Calculated properties

Compound & System & Functional & Remark & IAO atomic charge of aluminum in the electronic ground state [e] \\
\hline
a-Al2O3 on monolayer MoS2 & Al atom (bonded to 3 O at 1.71 to 1.86 Å and 1 S at 2.23 Å; bonded to the added S; 2.1 Å into the amorphous Al2O3 from the interface) at S on O's site (charge 0; 1.0 Å into the amorphous Al2O3 from the interface) in a stack & HSE06 on HSE06+D3(BJ) geometries & one small model of the interface & 1.20 \\
HfO2/SiO2 bilayer on (001) silicon & added Al atom (bonded to 1 O at 1.70 Å and 2 Si at 2.38 Å; 0.7 Å into the Si from the Si/SiO2 interface at the channel's upper face) at a Si dangling bond (backed by two Si and one O) with Al in place of the Si (charge 0; 0.7 Å into the Si from the Si/SiO2 interface at the channel's upper face) in a stack & HSE06 & one small model of the interface & 0.72 \\
a-HfO2/a-InGaZn4O7 stack & added Al atom (bonded to 4 O at 1.74 to 1.82 Å; 2.3 Å into the amorphous InGaZn4O7 from the interface) at Al on Zn's site with added H (charge +2; 3.6 Å into the amorphous InGaZn4O7 from the interface) in a stack & HSE06 & one small model of the interface & 1.18 \\
a-ZrO2/a-Al2O3 stack & Al atom (bonded to 4 O at 1.76 to 1.95 Å and 1 Zr at 3.20 Å; 1.8 Å from the defect's centre; 1.0 Å into the amorphous Al2O3 from the interface) at an O vacancy (charge +1; spin moment 1 μB; 0.5 Å into the amorphous Al2O3 from the interface) in a stack & HSE06 & one small model of the interface & 1.03 \\
Al2O3 on (0001)-oriented SiC (4H polytype) & Al atom (bonded to 4 O at 1.80 to 1.98 Å and 1 Al at 2.71 Å; 1.5 Å from the defect's centre; 1.5 Å into the amorphous Al2O3 from the interface at the C face (000-1) of 4H-SiC) at an O vacancy (charge 0; 2.1 Å into the amorphous Al2O3 from the interface at the C face (000-1) of 4H-SiC) in a stack & HSE06 & one small model of the interface & 0.81 \\
a-Al2O3/a-InGa3Zn2O8 stack & Al atom (bonded to 5 O at 1.78 to 2.02 Å; 4.0 Å from the defect's centre; 0.1 Å into the amorphous InGa3Zn2O8 from the interface) at an O vacancy with added S (charge +6; 0.3 Å into the amorphous InGa3Zn2O8 from the interface) in a stack & HSE06 & one small model of the interface; includes a wider rearrangement of the stack; an unsure alignment; atoms move off their sites; the passivant doesn't stay bonded at the defect & 1.29 \\